[HSE06] In2Te [C2/m], (110) surface, 12.4 Å film: calculated bandgap = 0.00 eV
[HSE06] In6P2As3Sb [P1], neutral Sb-on-As antisite (site 2 of 3), 24-atom cell: calculated widest gap in the density of states around E_F = 0.264 eV, calculated HOMO-LUMO gap = 0.264 eV
[r²SCAN] W2NbTa3Hf2Si4 [Pm]: aggregate shear-wave velocity V_S = 3.042 km s⁻¹, Debye temperature from elastic constants = 398.6 K
[BEEF-vdW] Pd2PtFe3 (110) [Pmmm], 4.3 Å film (remark: doubtful: it includes the strain energy of another functional's geometry): γ_surf = 1.61 J/m2
[PET-OMat-S (machine-learned potential)] SnTiZr [I4/mmm]: cell volume per atom = 21.1 Å3/atom
[PBEsol] Au2ZnAl2 [Pmmn], (100) surface, 10.7 Å film: electronic DOS in a window of about ±0.2 eV centered on the Fermi energy = 0.323 states/eV per atom
[PBEsol] Cu2Ag2Co3 (11-20) [R3m], 5.2 Å film: γ_surf = 1.69 J/m2
[LDA] NiPtCo2Fe6 [P4mm]: electronic DOS in a window of about ±0.4 eV centered on the Fermi energy = 1.145 states/eV per atom, spin polarization around the Fermi energy = -30.97 %, maximum atom-resolved spin moment = 2.638 μ_B
[r2SCAN+rVV10] InGaZnO4 (indium gallium zinc oxide) [R3m], Mn substitutional on Ga (Mn_Ga), 1 in 4: net spin magnetization integrated over the cell = 4 μ_B, maximum atom-resolved spin moment = 3.387 μ_B
[HSE06] Cd4MgSe5 (010) [Cm], 8.6 Å film: average distance from each atom to its closest neighbor = 2.578 Å, separation of the film's two opposite outermost atomic planes = 6.890 Å, minimum nearest-neighbour distance = 2.516 Å
[rVV10] Sn3Hf2S4Se6 [P3m1], neutral Hf-site vacancy (V_Hf) (next to 6 S), 45-atom cell, from the pure elements: E_f = 7.69 eV
[PET-MAD-S 1.6 (machine-learned potential)] Mg2HgZn2Se5 [I-4m2]: cell volume per atom = 25.5 Å3/atom
[BEEF-vdW] Ni4Pd3Fe4Mn3 [P4mm], Cu substitutional on Ni (Cu_Ni) (site 4 of 4), 25% Cu: electronic DOS in a window of about ±0.4 eV centered on the Fermi energy = 0.860 states/eV per atom, spin polarization around the Fermi energy = -63.17 %, net spin magnetization integrated over the cell = 25.69 μ_B, maximum atom-resolved spin moment = 3.824 μ_B
[r2SCAN+rVV10] ZnPbO2 [P4mm]: ΔH_f = -1.27 eV atom⁻¹
[r2SCAN+SOC] Ir2Ru3Sc6 [Immm]: electronic DOS in a window of about ±0.4 eV centered on the Fermi energy = 0.551 states/eV per atom, Sc6Ir5–Sc6Ru5 mixing energy (Immm endmembers as reference) = 5.630 meV/atom
[PBEsol] Ta3B2As [P6_3/mmc], neutral native Ta interstitial (Ta_i), 36-atom cell, from the pure elements: E_f = 7.00 eV
[r²SCAN] Hg2CdSeTe2 (010) [Cmc2_1], 7.8 Å film: γ_surf = 0.17 J/m2
[HSE12s] pyrochlore indium digermanate, Re substitutional on Ge (Re_Ge), 1 in 8: calculated HOMO-LUMO gap = 1.722 eV, net spin magnetization integrated over the cell = 3 μ_B
[HSE06] tetragonal yttrium dicarbide (001), 12.3 Å film: electronic DOS in a window of about ±0.2 eV centered on the Fermi energy = 0.246 states/eV per atom
[HSE06] RhRu5 (10-10) [R32], 8.1 Å film: electronic DOS in a window of about ±0.2 eV centered on the Fermi energy = 0.962 states/eV per atom
[PBEsol] In2MgSr2 (100) [P4/mbm], 7.9 Å film: electron work function = 2.69 eV
[r²SCAN] VTiNb2S8 [Cmmm]: ρ = 3.840 g cm⁻³, average distance from each atom to its closest neighbor = 2.367 Å, lattice constant a = 8.306 Å, lattice parameter b = 8.407 Å, lattice constant c = 6.702 Å, average nearest-neighbor distance around S (CN = 3) = 2.416 Å
[HSE06] Pb2In2KCs [P4mm], neutral K-site vacancy (V_K), 24-atom cell, from the pure elements (remark: doubtful: it includes the strain energy of another functional's geometry): E_f = 1.17 eV
[r²SCAN] Ni3Au2CuSn6 [P-3m1]: ΔH_f = -0.17 eV atom⁻¹
[HSE06] Ir8Co [I4/mmm], (100) surface, 12.1 Å film: electronic DOS in a window of about ±0.2 eV centered on the Fermi energy = 0.787 states/eV per atom, spin polarization around the Fermi energy = -0.79 %, maximum atom-resolved spin moment = 2.333 μ_B
[HSE06] Al2Nb3 (100) [P4/mbm], 7.0 Å film: electron work function = 4.17 eV
[r²SCAN] GaAg2Y8 (100) [C2/m], 8.4 Å film: electron work function = 3.13 eV
[r2SCAN+rVV10] Chevrel-phase YMo6S8 [R-3]: electronic DOS in a window of about ±0.4 eV centered on the Fermi energy = 0.354 states/eV per atom
[r²SCAN] SrSn2Se3, (010) film, about 11 Å thick (on the ordered crystal's own axes), with S for the outermost Se (remark: doubtful: this method may have relaxed the cell to another structure than the given one): calculated lowest direct bandgap = 1.339 eV
[LDA] Ag6Pt7 (10-11) [R-3m], 4.5 Å film (remark: doubtful: it includes the strain energy of another functional's geometry): γ_surf = 1.98 J/m2
[HSE06] Co2NbScSb2 (110) [Pmn2_1], 11.3 Å film: γ_surf = 2.08 J/m2
[SCAN] SnTiS2Se2 [P-3m1], Nb substitutional on Ti (Nb_Ti), 1 in 4 (remark: doubtful): net spin magnetization integrated over the cell = 1 μ_B, maximum atom-resolved spin moment = 0.474 μ_B